DFT results

AgCdAl8 (No. 160) by r²SCAN → logarithmic mean energy of the phonons that couple in r2SCAN 21.2 meV, London penetration depth without defects in r2SCAN 29 nm, coherence length without defects in r2SCAN 3508 nm, product of λ and the phonons' mean square energy in r2SCAN 295 meV²
RaAgO2 (No. 123) by r²SCAN → logarithmic mean energy of the phonons that couple in r2SCAN 29.7 meV, London penetration depth without defects in r2SCAN 56 nm, coherence length without defects in r2SCAN 3342 nm, product of λ and the phonons' mean square energy in r2SCAN 422 meV²
Sr2NiCu (P63/mmc) by r²SCAN → logarithmic mean energy of the phonons that couple in r2SCAN 11.5 meV, product of λ and the phonons' mean square energy 35 meV²
Zr7NbGa4 (No. 164) by r²SCAN → logarithmic mean energy of the phonons that couple in r2SCAN 14.6 meV, London penetration depth without defects in r2SCAN 70 nm, coherence length without defects in r2SCAN 348 nm, spread of the superconducting gap over the Fermi surface in r2SCAN 54 %, product of λ and the phonons' mean square energy in r2SCAN 133 meV²